r2SCAN+rVV10 gives the reaction Si-H + H2S → Si-SH + H2 of one molecule with one Si-H bond in hydrogenated amorphous silicon, with 10% H (modelled as H12Si108) (at one 1.5 Å bond picked as typical, with the attacked Si bonded to 1 H and 3 Si, and the leaving H to 1 Si, with the molecule beside it, before it reacts) (remark: a learned potential made the glass; other bonds change too) a d(Si–H) between the attacked and leaving atoms of 1.50 angstrom, a distance of the molecule's sulfur atom from the attacked silicon atom of 5.81 angstrom, a distance of the transferred hydrogen atom from the molecule's sulfur atom of 1.36 angstrom and a distance d between the departing hydrogen and the hydrogen being transferred of 4.59 angstrom. rev-vdW-DF2 gives CO* on Rh(100) (periodic surface cell of 1.16 square nanometres) (remark: a forced packing, past saturation) an average adsorption energy per adsorbate at a coverage of 15.5 nm⁻² (negative if bound) of -1.43 eV. rev-vdW-DF2//r2SCAN+rVV10 gives the reaction 1/2 O2(g) → O(surface) on Ta(110) + 19.6 O/nm² (adsorbed on the bare surface) (in-plane supercell area: 0.92 nm2) (remark: r2SCAN+rVV10 missed its lab check; a rebuilt layer, which a real surface needn't reach) a cumulative average reaction energy up to this coverage, starting from zero of -4.62 eV and an average reaction energy from 13.0 per nm² to this coverage of -4.47 eV. r2SCAN predicts that the point defect Ag_{Ga} in ordered Ga₀.₁₂₅Al₀.₈₇₅N [Cm, monoclinic] (alloy with an ordered atomic arrangement) has a shortest Ag–N bond length, q = -1 of 2.13 angstrom, an Ag displacement from the ideal lattice site, charge state -1 of 0.02 angstrom, a shortest Ag–N bond length, q = -2 of 2.22 angstrom and an Ag displacement from the ideal lattice site, charge state -2 of 0.12 angstrom. rev-vdW-DF2 predicts that the reaction Ir(cod)(Cp)* → Ir(cyclo[CCH2CH2CHCHCH2CH2CH])(Cp)* + H* on Ir(211) precovered with 7.7 CO per nm² (1.82 nm² cell, cod: 1,5-cyclooctadiene) (remark: this method missed its lab check on clean surfaces' barriers; any barrier to entering the layer is left out) has an apparent activation energy relative to the gas-phase reactant of -0.96 eV. optB88-vdW//rev-vdW-DF2 gives SiF₂I(ads) → SiFI(ads) + F(ads) on HfSi(210) (Si termination, b < c < a setting) (remark: the same calculation in rev-vdW-DF2 missed its lab check) an activation barrier relative to the adsorbed reactant of 0.33 eV. DD-RSH-CAM predicts that Zr on Si's site in Si2CN4 [Aea2] (remark: the carriers may be the host's own; a charge may not be stable) has a ZPL energy for hole capture by the -1 charge state of 5.56 eV, a Franck-Condon shift dFC for capture of a hole by a center of charge -1 of 0.96 eV, an average vibrational quantum for hole capture by a center of charge -1 of 99 meV, a classical barrier for nonradiative hole capture in charge state -1 of 5.53 eV, a free-to-bound emission peak (radiative hole capture, initial q = -1) of 4.60 eV and an emission linewidth at room temperature for hole capture by the -1 charge state of 0.74 eV. RPBE//rev-vdW-DF2 predicts that the reaction WH2Cp2(g) + 10 H2O2(g) → W(s) + 10 CO2(g) + 16 H2(g) (remark: this method missed its lab check, putting depositions too far uphill) has a ΔE_elec of reaction of -28.23 eV, a free energy of reaction, ΔGr, at 200 °C and a partial pressure of 1 bar for each gas of -39.47 eV, a free energy of reaction, ΔGr, at 300 °C and a partial pressure of 1 bar for each gas of -41.22 eV and a free energy of reaction, ΔGr, at 400 °C and a partial pressure of 1 bar for each gas of -42.99 eV. HSE06 on r2SCAN+rVV10 geometries gives HfO₂ (Pca2₁) doped with Ti at 12.5% of the cation sublattice (ε = 0% (biaxial), (111) film, Hf₂₈Ti₄O₆₄ SQS supercell, uniform P reversal along the tetragonal-mediated path) (remark: the tetragonal structure is distorted) a theoretical electronic band gap (at the transition state) of 4.73 eV. ωB97M-V//ωB97X-D3(BJ) predicts that the gas-phase reaction HfCpCl3 + Si(OH)(NH2)3 → Hf(OSi(NH2)3)CpCl2 + HCl (second reactant: a molecular model of a silanol on nitride; surface modeled: silicon nitride) (remark: not checked against measurements; the new group bends back onto the metal, which a surface may not allow) has an enthalpy of reaction at 298 K of -21.4 kJ mol⁻¹, a ΔG_rxn (100 °C, 1 bar) of 4.2 kJ mol⁻¹, a ΔG_rxn (200 °C, 1 bar) of 11.6 kJ mol⁻¹, a ΔG_rxn (300 °C, 1 bar) of 18.9 kJ mol⁻¹ and a ΔG_rxn (400 °C, 1 bar) of 26.4 kJ mol⁻¹. harmonic transition-state theory on optB88-vdW//rev-vdW-DF2 predicts that the reaction Al(N(CH3)2)3* → Al(N(CH3)2)2* + N(CH3)2* on Al/Ni-terminated NiAl(110) precovered with 12.2 Al per nm² (periodic surface cell of 1.64 square nanometres) (remark: the same calculation in rev-vdW-DF2 missed its lab check on clean surfaces' barriers; may be too fast, as any rise to the separated fragments isn't counted) has a lg(k_fwd/s⁻¹) at 200 °C of 5.1, a lg(k_fwd/s⁻¹) at 300 °C of 6.4, a lg(k_fwd/s⁻¹) at 400 °C of 7.2 and a log10 of the reaction probability per gas-surface collision at 300 °C of 0.0. r2SCAN+rVV10 on rev-vdW-DF2 geometries predicts that an ordered monolayer of the amine C8H19N (R-NH2 → RNH2*, R = octyl) on clean TiC(100) surface (remark: not checked against measurements; a small difference, which magnifies errors) has an energy change per molecule added on taking the packing density from 3.57 to 4.29 per nm² (negative if energy is released) of -1.0 eV and an energy change per molecule added on taking the packing density from 4.29 to 5.36 per nm² (negative if energy is released) of -1.3 eV.